| Formula | Symmetry | Case | Method | Remark | Result |
|---|---|---|---|---|---|
| polar o-phase (Pca21) ZrO2 (110) film with 8 layers of metal ions and vacuum on both sides | - | polarization axis c, +1.5% applied biaxial strain, adsorbate-free | r2SCAN+rVV10 | not checked against measurements | mean bond length of O bound to 2 cations (at the surface) 2.01 Å; mean Bader charge of O bound to 2 cations (at the surface) -1.25 e; mean bond length of O bound to 3 cations (at the surface) 2.14 Å; mean Bader charge of O bound to 3 cations (at the surface) -1.32 e |
| decomposition of surface-bound CH3C(O)CHO to surface-bound CH3C(O)CO and hydrogen adatom on Cu(111) | - | - | harmonic transition-state theory on r2SCAN+rVV10//rev-vdW-DF2 | the same calculation in rev-vdW-DF2 missed its lab check on barriers | log10 of the forward rate constant in s⁻¹ (200 °C) 3.4; log10 of the forward rate constant in s⁻¹ (300 °C) 5.3; log10 of the forward rate constant in s⁻¹ (400 °C) 6.6; log10 of the backward rate constant in s⁻¹ (300 °C, per site at unit coverages) 8.4; log10 of the reaction probability per collision from the gas (300 °C) -0.1 |
| amorphous oxide of Ga and Zn in the atomic ratio 1:5 | - | O atom (bonded to 4 Zn; 3.04 Å from the defect) at interstitial H (charge +1; as a hydroxyl; nearest metals Zn at 2.4 Å, Zn at 2.6 Å, Zn at 2.6 Å, Zn at 2.6 Å and Zn at 2.7 Å) | r²SCAN | not checked against measurements; a learned potential made the glass; without the cell's charged background, about 0.2 eV higher per unit of positive charge; with the core hole its sign may differ | initial-state O 1s binding-energy shift (relative to its element's mean in the defect-free film) 0.62 eV; initial-state O 1s binding-energy shift (relative to the same atom without the defect) 0.21 eV |
| silica | P3121, No. 152 | low-quartz structure, shear plane (11-20), shear direction [0001], all other stresses zero | r²SCAN | not checked against measurements; the functionals may not fail in the same way; the indices depend on the axes' setting, which may be turned 180° about c from the usual one | engineering shear strain at the peak stress 9.6 % |
| aqueous oxidation of the Si-Si bond of Si(BH3⁻)(SiH3)(OH)-SiH3 (a cluster model of silicon with boron) by H2O2 | - | 3 extra explicit waters, c(etchant) = 1 mol/L, oxidation in one step | r2SCAN-D4/SMD//B3LYP-D4 | this method missed its lab check; the change with temperature is unreliable | log10 of the Eyring rate per bond in s⁻¹ (80 °C, 1 mol/L of etchant) 0.9 |
| RhSi(011) surface process NH3* + O* → NH2* + OH* (terminating layer Si, MnP-type crystal, axis order b < a < c) | - | - | harmonic transition-state theory on r2SCAN+rVV10//rev-vdW-DF2 | the same calculation in rev-vdW-DF2 missed its lab check on barriers | log10 of the backward rate constant in s⁻¹ (300 °C, per site at unit coverages) 1.6 |
| oxygen vacancy near the Al2O3/Al0.25Ga0.75N(0001) interface | - | 4.8 Å into amorphous Al2O3 from interface 1 (Ga face, (0001), of Al0.25Ga0.75N), site bonded to 3 Al | r²SCAN | one site in one model; the same calculation in HSE06 missed its lab check | transition level above valence band of Al0.25Ga0.75N (+1/0) 2.05 eV |
| H⁻ formation from gaseous SbHBr by electron-induced ion-pair dissociation, leaving SbBr⁺ | - | - | PBE0-D3(BJ)//ωB97X-D3(BJ) | not checked against measurements | thermochemical threshold energy at 0 K 10.11 eV |
| neutral Hf atom interacting with a neutral Pb atom in vacuum | - | lowest-energy electronic state found | scalar-relativistic r2SCAN | - | highest occupied orbital energy (0.45 Å apart) -4.35 eV; highest occupied orbital energy (0.5 Å apart) -3.08 eV; highest occupied orbital energy (0.6 Å apart) -4.20 eV; highest occupied orbital energy (0.7 Å apart) -5.07 eV; highest occupied orbital energy (0.8 Å apart) -4.95 eV; highest occupied orbital energy (0.9 Å apart) -4.81 eV |
| Li4Ba3Sb4 | Immm, No. 71 | r2SCAN-relaxed structure, a < b < c | GGA-PBEsol | without dispersion, so weakly bound layers or chains may lie too far apart; it has a gap, or nearly one, in some functional, so may be no metal | mean Fermi velocity 3.53 ×10⁵ m/s |
| Ru(CO)2* on Ru(10-15) | - | - | optB88-vdW//rev-vdW-DF2 | the same calculation in rev-vdW-DF2 missed its lab check | formation energy (against Ru(s), CH4(g), H2O(g) and H2(g)) 1.76 eV |
| single Cu adatom at a triangular-microfacet step edge (B step) on the (111) face of Ir | - | - | transition-state theory on RPBE with r2SCAN+rVV10's prefactor | the same calculation in r2SCAN+rVV10 missed its lab check on barriers | rate per path of hopping on the terrace (25 °C) 9.4e+09 s⁻¹; rate per path of hopping on the terrace (100 °C) 2.8e+10 s⁻¹; rate per path of hopping on the terrace (250 °C) 9.8e+10 s⁻¹ |